When the (001) surface of Mg4ZnO5 (space group Immm) (7.4 Å film) is calculated with DFT (PBE) (remark: doubtful: it includes the strain energy of another functional's geometry), the surface energy per unit area is 2.2 J/m2.

We ran r2SCAN meta-GGA on EuPb3Te4 (space group Pm-3m) and found that its E_f is -0.9 eV per atom.

We ran DFT (PBEsol) on the (100) facet of TiSiGe (space group No. 43) (3.7 Å film) and found that its work function Φ is 4.0 eV.

We ran DFT (PBE) on ScTaO4 (scandium tantalate) (space group No. 65) and found that its V/N is 12 Å^3/atom.

We ran PBE+D3(BJ) on a sheet of Ge2CO2 (space group No. 119) (2 layers) and found that its mean nearest-neighbour distance is 1.855 angstrom, its vertical height h between the lowest and highest atoms is 10.50 angstrom and its mean spacing of neighbouring layers is 6.274 angstrom.

When the (110) surface of Cs3BrI2 (space group P4/mmm) (12.5 Å film) is calculated with RPBE (remark: doubtful: it includes the strain energy of another functional's geometry), the surface energy per unit area is 0.0 J/m2.

When the (11-20) surface of NaFeO2 (space group R-3m) (8.6 Å film) is calculated with r2SCAN meta-GGA, the theoretical bandgap energy is 0.0 eV.

When the (100) facet of MgTaNbO6 (space group No. 113) (9.5 Å film) is calculated with BLYP, the ionization energy is 7.8 eV.

We ran DFT (PBEsol) on Cd at a substitutional site (Cd_Pd) in face-centered cubic palladium (1 in 27) and found that its ΔE_sub is -1.1 eV.

We ran r2SCAN+rVV10+SOC on the (100) facet of HfPtGe2 (space group No. 31) (7.6 Å film) and found that its theoretical bandgap energy is 0.0 eV.

We ran DFT (PBEsol) on the (110) facet of alpha-tungsten disilicide (6.8 Å film) and found that its surface energy per unit area is 2.5 J/m2.

When a sheet of Sb2Se2Te (space group No. 166) (2 layers) is calculated with r2SCAN+rVV10, the ionization energy is 5.2 eV.